Computed values

IrOsSc$_{2}$ (110) (Fm$\bar{3}$m) | PBEsol | surface energy σ: 2.30 J m-2
ordered In$_{0.5}$Ga$_{0.5}$O (102) (Pbca) | r2SCAN | surface energy σ: 0.55 J m-2
MgCs$_{2}$Te$_{2}$ (100) (Ibam) | r²SCAN+rVV10 | surface energy σ: 0.26 J m-2
Pt$_{2}$PbO$_{4}$ (100) (P$\bar{1}$) | r2SCAN | surface energy σ: 1.16 J m-2